Calculated properties

calcium gold germanide (CaAu₂Ge₂) (I4/mmm)
functional: r2SCAN
modulus of the gold nuclear quadrupole coupling e²Qq/h: 341 MHz
position of the highest-frequency peak in the gold NQR spectrum: 170 MHz

nickel platinum phosphide (NiPt₅P) (P4/mmm)
functional: r2SCAN
Fermi-level density of states g(EF) in the presence of SOC: 0.51 per eV per atom

Th3P4-type Nd₃Te₄
functional: r²SCAN+rVV10
B/G: 2.61

beta-Mn-type Mo₃Al₂C, point defect V_Mo[0], in the molybdenum-rich limit
functional: r2SCAN
remark: ends as Al on Mo's site, 4.8 Å from a vacancy of Al
formation enthalpy: 1.15 eV

Ti-V-Ru compound Ti₃VRu₂ (P4/mmm)
functional: r²SCAN+SOC
magnetocrystalline anisotropy constant: 0.12 MJ/m³
magnetocrystalline anisotropy (MCA): 0.067 meV per magnetic atom

Nb-V-Ni compound NbVNi (Imma)
functional: r²SCAN+SOC
Nb orbital moment for magnetization along the b axis: 0.005 μB

Zr-Ir-Bi compound Zr₆IrBi₂ (P6̄2m)
functional: r2SCAN
modulus of the bismuth nuclear quadrupole coupling e²Qq/h: 18.6 MHz
position of the highest-frequency peak in the bismuth NQR spectrum: 3.10 MHz

Ba-Au-In compound BaAuIn₂ (Cmcm)
functional: r2SCAN
electric field gradient Vzz at Au: 9.47 ×10²¹ V/m²
η of the EFG at Au: 0.67